Calculated properties

| crystal | space group | system | functional | remark | result |
|---|---|---|---|---|---|
| Ni2Al3 | P-3m1 | vacancy-mediated Na diffusion, Ni-site substitutional–vacancy pair, vacancy also on the Ni site | PBEsol on r2SCAN geometries | not checked against measurements; the host rearranges differently round the pair and the lone vacancy; in the lowest pair an atom of Al has filled the Ni vacancy and left its own site empty | solute-vacancy binding energy (positive if they attract) 1.09 eV |
| a-SiO2 surface at a coverage of 4.1 OH/nm² | - | band of the symmetric Hf-O stretch of OH bonded to Hf (mixed with the motion of the slab's own bonds; one mode per cell) at the reacting site before the step O-H* + O-Hf(OH)3* → (O)2Hf(OH)2* + H2O (earlier: HfCl4 binds at O-H and loses Cl as HCl, then H2O replaces the grafted group's Cl with OH, releasing HCl (three times)), lateral cell size 1.5 nm² | PBEsol | not checked against measurements; one small patch, and a learned potential made the glass; less sure, as it couples to atoms that were held; rough, from few k-points | infrared intensity (per cell, summed over both in-plane directions) 34 km/mol |
| amorphous In-Ga oxide (In:Ga = 1:1) | - | In atom (bonded to 6 O; 3.57 Å from the defect) at interstitial H (charge +1; as a hydroxyl; nearest metals Ga at 2.3 Å, Ga at 2.4 Å, Ga at 2.7 Å, Ga at 2.8 Å and In at 2.9 Å) | LAK on r2SCAN geometries | such values missed their lab check, which had only other elements; a learned potential made the glass | quadrupole coupling C_Q of ¹¹⁵In 136 MHz |
| BSG dielectric containing four boron atoms per 15 silicon atoms (represented by Si30B8O72) | - | one N2 molecule, most stable site in a single supercell, center 3.16 Å from the nearest unperturbed host atom, shortest guest–host distance d(N–O) = 3.08 Å | r2SCAN+rVV10 | not checked against measurements; the glass is a bond-switching model | solution energy (from the free gas, negative if bound) -0.32 eV; zero-point correction to the solution energy 0.03 eV |
| alpha-Al2O3 | R-3c | Ga on Al's site next to Si on Al's site, charge +1 | r2SCAN | - | Bader charge of O (one atom 0.8 Å from the defect's centre) -1.62 e; Bader charge of O (one atom 2.0 Å from the defect's centre) -1.61 e; Bader charge of Al (one atom 2.1 Å from the defect's centre) 2.52 e; Bader charge of O (one atom 2.1 Å from the defect's centre) -1.57 e; Bader charge of O (one atom 2.2 Å from the defect's centre) -1.67 e; Bader charge of O (one atom 2.5 Å from the defect's centre) -1.67 e |
| hydroxylated monoclinic ZrO2 (-111) facet with 4.5 μ-OH groups per nm² | - | C atom (bonded to H and 2 C; one of 3 alike) of intact adsorbed HfCp(NMe2)3, adsorbed at a surface density of 0.75 × 10¹⁴ per cm² | r2SCAN+rVV10 | partly dissociated, with a bond stretched by over 18%; at best metastable, as a reacted form is lower; a bond of the surface opens | bond length C-H 1.08 Å; shortest bond length C-C 1.40 Å; longest bond length C-C 1.42 Å; height above the adsorbate-free surface's top heavy atom 2.5 Å |
| dissociation of adsorbed Al(CH3CH(CH2)CH3)3Cl into adsorbed Al(CH3CH(CH2)CH3)3 and Cl on Al-terminated NiAl(100) | - | - | r2SCAN+rVV10//rev-vdW-DF2 | this method puts whole depositions too far uphill | reaction energy (each species adsorbed separately) -0.31 eV |
| reaction of NH2OH with SiH(OH)3 in water to give Si(OH)3(ONH2) and H2 | - | undissociated species, c = 1 mol/L, pure H2O as implicit solvent only | PBE0-D3(BJ)/SMD//B3LYP-D4 | checked against only a few measurements | Gibbs energy of reaction at 25 °C -66.3 kJ/mol |
| monoclinic hafnium dioxide | - | Ag_Hf center, charge +2, spin 1/2, about C1 symmetry, nucleus: O with 1 Ag at 2.10 Å and 3 Hf at 2.23 to 2.50 Å, 2.56 Å from the atom with the most spin | r2SCAN on HSE06 geometries | - | quadrupole coupling eQVzz/h of ¹⁷O -7.27 MHz; net spin on the atom (in its Voronoi cell) 0.074 electrons |
| CsCl-type RuAl bicrystal with Ni-for-Ru substitution at its Σ5 (210)[001] symmetric tilt boundary | - | solute coverage of 0.84 nm⁻² | r2SCAN + Landauer transport | this method missed its lab check on pure metals' clean boundaries; the solute hardly binds there; the solute's site lies off the boundary plane; may not be converged | specific resistance added to the clean boundary's 0.13 fΩ m²; specific resistance 1.93 fΩ m²; mean electron reflection probability 72.1 %; Landauer conductance per area 0.3729 ×10¹⁵ S/m² |
| surface-hydroxylated anatase TiO2(001) (4.7 OH_t/nm²) | - | surface Ti atom (bonded to 5 O, and to O of the adsorbate; 1.6 Å below the adsorbate-free surface's top heavy atom; Ti-O 1.85 to 2.04 Å, Ti-adsorbate O 2.01 Å) beside the adsorbed product of the step OH* + MeSO3H → O3SMe* + H2O, adsorbed at a surface density of 0.78 × 10¹⁴ per cm² | HSE06 ΔSCF on r2SCAN+rVV10 geometries | its lab check passed, but had no case like this; the real surface's full reconstruction is left out; its calibration, in a metal, may not carry over; the product may have lower forms; less sure for a transition metal in a compound | core-level Ti 2p3/2 binding energy (from the vacuum level of the adsorbate-free surface, calibrated to one measured line) 463.99 eV |
| vacant O site in amorphous Ga–Zn oxide (Ga:Zn = 1:5) | - | mean across samples | HISS + transition-state theory with r2SCAN prefactors | a learned potential made the glass; not checked against measurements | log10 of the defect's diffusivity in cm²/s (charge +2, at 100 °C) -23.5 |
| CoSi2(001)/Pca2_1-Hf0.5Zr0.5O2(001)/CoSi2(001) junction in short circuit with Si termination of both electrodes | - | 8 cation planes thick, ordered alloy, fluorite-type CoSi2 strained to fit the film, abrupt single-domain model, polarization counted from cubic fluorite, with 1/2 O removed and 1/2 N added for each outermost cation at its top interface, at the top electrode | PBEsol on r2SCAN+rVV10 geometries | the same calculation in r2SCAN+rVV10 missed its lab check; the electrode is strained by up to 5.1%; includes any change in the interface's bonding | change in the electron barrier on polarization switching (pointing away from the electrode minus toward it) -0.49 eV |
| bixbyite In2O3(111) with a bridging hydroxyl coverage of 3.4 OH/nm² | - | reaction O-H* + Sn(tBu)(NMe2)3 → O-Sn(tBu)(NMe2)2* + HNMe2 (first ligand exchange), 1.78 nm² slab cell | rev-vdW-DF2//r2SCAN+rVV10 | r2SCAN+rVV10 missed its lab check on barriers; the path ends above the lowest product, and the step's own rise may be far lower | overall barrier (largest rise from any state to a later one, desorption included) 0.68 eV |
| In-Ga-Zn oxide (amorphous, 1:4:1 metal atomic ratio) | - | O atom (bonded to 3 Ga; 3.71 Å from the defect) at an O vacancy (charge +2; the missing O was bonded to 3 In and 1 Ga; nearest metals In at 2.4 Å, In at 2.5 Å, In at 2.5 Å, Ga at 2.5 Å and Ga at 3.2 Å) | LAK on r2SCAN geometries | such values missed their lab check; a learned potential made the glass; includes a lasting rearrangement of the glass; the sign means little, as η is near 1 | quadrupole coupling C_Q of ¹⁷O -4.16 MHz |
| amorphous In-Ga-O with In:Ga = 2:1 | - | In atom (bonded to 6 O; 2.98 Å from the defect) at interstitial H (charge +1; as a hydroxyl; nearest metals In at 2.5 Å, In at 2.6 Å, Ga at 2.6 Å, In at 3.0 Å and In at 3.3 Å) | r2SCAN | not checked against measurements; a learned potential made the glass; without the cell's charged background, about 0.2 eV higher per unit of positive charge; with the core hole its sign may differ | initial-state In 1s binding-energy shift (relative to its element's mean in the defect-free film) 0.21 eV; initial-state In 1s binding-energy shift (relative to the same atom without the defect) 0.07 eV |
| adsorbate-free Ir(111) surface | - | ordered monolayer of the thiol C11H25NS (R-SH → RS* + ½ H2, R = 11-aminoundecyl), coverage 3.93 molecules nm⁻², 1 per surface cell | BEEF-vdW on rev-vdW-DF2 geometries | not checked against measurements | work function of the uncoated surface 5.72 eV |
| gallium(III) arsenide (GaAs) | - | P_i center, q = -1, defect density 1×10²⁰ cm⁻³, without phonon-carrier scattering | PBEsol (partly with r2SCAN force constants) + T-matrix and Boltzmann transport | the same calculation in r2SCAN missed its lab check on dopants that give free carriers; the defect's scattering is probably a little low; from a small supercell, whose images affect the defect strongly | lattice thermal conductivity at 300 K (with only the defect's force-constant change, as if it had no mass) 16.4 W/(m K) |
| molybdenum (Mo) | Im-3m | randomly distributed substitutional Re on Mo sites, 6.0 for every 100 atomic sites of the perfect crystal | PBEsol | - | root-mean-square displacement of the atoms from their lattice sites 0.01 Å; largest principal strain against the perfect crystal at equal volume (in any cell, uncertain by up to 2 points) 0.2 % |
| In-Ga-Zn oxide (amorphous, 2:3:1 metal atomic ratio) | - | O atom (of a hydroxyl; neighbours Zn at 2.18 Å (which has 6 O), In at 2.20 Å (3 O), In at 2.28 Å (6 O); H at 1.001 Å; 1.0 Å from the defect) at interstitial H (charge -1; as a hydroxyl; nearest metals Zn at 2.2 Å, In at 2.4 Å, In at 2.6 Å, In at 2.8 Å and Ga at 3.3 Å) | LAK on r2SCAN geometries | such values missed their lab check; a learned potential made the glass; metals trap two of the electrons, and in HSE06 such forms are almost never as stable as charge +1 | quadrupole coupling C_Q of ¹⁷O -4.42 MHz; field-gradient asymmetry η 0.61 |
| O_i near the a-HfO2/a-InGaZnO4 interface | - | 0.7 Å into the amorphous InGaZnO4 from interface 1, bonded to 1 In + 1 O at charge +1, bonded to 1 Ga + 1 In + 1 Zn at charge -2, Fermi level at the VBM of amorphous InGaZnO4, against O2 molecules | HSE06 | one site in one model; not checked against measurements | formation energy (charge +1) -0.61 eV; formation energy (charge 0) 0.84 eV |
| NiSi | Pnma | Os migration by the vacancy mechanism, on Ni's site, paired with a vacancy of Ni, axes b < a < c | RPBE on r2SCAN geometries | the same calculation in r2SCAN missed its lab check | activation energy of diffusion at a fixed vacancy concentration 2.82 eV |
| bare aluminum (111) substrate | - | band of the antisymmetric Ru-Al stretch of Al bonded to eight Al and Ru (mixed with the motion of the slab's own bonds; one mode per cell) at the reacting site after the step RuCp2 → Ru(C5H5)* + C5H5*, lateral cell size 1.1 nm² | rev-vdW-DF2 | not checked against measurements; the product may have lower forms; less sure, as it couples to atoms that were held | infrared intensity (per cell, field normal to the surface) 0.0 km/mol |
| Ca/Ta co-doped tetragonal Hf0.5Zr0.5O2 (P42/nmc) with 6.25% Ca and 12.5% Ta on the cation sites | - | zero pressure, one Hf13Zr13Ta4Ca2O64 SQS | r2SCAN+rVV10 | this method missed its lab check; the tetragonal cell is distorted, and is tetragonal only on average; linear only in small fields | mean static permittivity (at fixed strain) 38.2; lowest principal static permittivity (at fixed strain) 18.2; middle principal static permittivity (at fixed strain) 47.4; highest principal static permittivity (at fixed strain) 49.1 |
| the reaction CH3CH2OH* → CH3CHOH* + H* on Ru(0001) precovered with 1.3 dmpd per nm² | - | 1.59 nm² cell, dmpd: 2,4-dimethylpentadienyl | RPBE//rev-vdW-DF2 | the reactant is unbound in this method, so this means little | activation barrier from the adsorbed reactant 0.87 eV |
| one additional He atom incorporated in an amorphous Ta2N matrix | - | one structural model, bottleneck (highest saddle) of the easiest percolating pathway, distances to Ta: 1.82, 2.05, 2.19 Å, zero-point energy neglected | r2SCAN | not checked against measurements; a most stable site has a host atom moved to another place, and a lower one may have been missed; one hop may have a higher saddle; for H in metallic glasses such barriers are mostly above the measured ones; a learned potential made the glass | activation energy of diffusion 2.81 eV |
| Ti3SiC2 | P63/mmc | Os migration by the vacancy mechanism, on Si's site, paired with a vacancy of Si | r2SCAN | - | Bader charge of Os (in the lowest state) -1.88 e; magnetic moment of Os (in the lowest state) 0 μB; relaxation volume (in the lowest state) 5.7 Å³; shortest Os-Si distance (in the lowest state) 2.46 Å; shortest Os-Ti distance (in the lowest state) 2.58 Å |
| gallium(III) nitride (GaN) | - | Al_Ga-N_i associate, charge +2, C1 symmetry, local vibrational mode: the 2nd highest of 8 | RPBE at r2SCAN's lattice | - | harmonic wavenumber (72-site cell, one k-point) 793 cm-1 |
| cubic boron monoarsenide | F-43m | Be_B-Si_B associate, lowest-energy structure taken separately for each charge | HSE06 | not checked against measurements | lowest principal value of the elastic dipole (positive if it expands the crystal) (charge 0) 16.2 eV; middle principal value of the elastic dipole (positive if it expands the crystal) (charge 0) 17.6 eV; highest principal value of the elastic dipole (positive if it expands the crystal) (charge 0) 17.8 eV |
| the reaction Si3H8* → SiH3SiHSiH3* + H* on Si-terminated NbSi2(10-12) precovered with 7.8 CH3 per nm² | - | 1.53 nm² cell | harmonic transition-state theory on rev-vdW-DF2 | this method missed its lab check on clean surfaces' barriers; the barrier may be too high, as the path starts above the reactants' lowest state; the surface itself rearranges; the layer rearranges into a higher form than its reference, and a lower one may exist; may include a further rebuilding of the surface | log10 of the reaction probability per collision from the gas (300 °C, if the layer doesn't block it) -15.4 |
| ZnTe | F-43m | C on Te's site, charge -2, no free-carrier scattering, 1e20 defects/cm³ | HSE06 (partly with r2SCAN force constants) + T-matrix and Boltzmann transport | the same calculation in r2SCAN missed its lab check on dopants that give free carriers; the defect's scattering is probably a little low | mean phonon-defect scattering rate from the force-constant change alone (0.5 THz) 0.11 ns⁻¹; mean phonon-defect scattering rate from the force-constant change alone (1 THz) 2.5 ns⁻¹; mean phonon-defect scattering rate from the force-constant change alone (1.5 THz) 38 ns⁻¹; mean phonon-defect scattering rate from the force-constant change alone (2 THz) 95 ns⁻¹ |
| HfSSe (S-Hf-Se from the bottom) on SnS2 at an upper-layer sliding of 7/12 of the long cell diagonal from AbC CaB stacking | - | sites lettered from the bottom, anions upper-case, strained to a shared lattice, AbC AbC at 1/3 | r2SCAN+rVV10 | not checked against measurements | energy relative to AbC AbC stacking 17.81 meV per unit cell; interlayer spacing between the facing atomic planes 3.167 Å; electrostatic potential step (vacuum above minus below) -6.8 mV |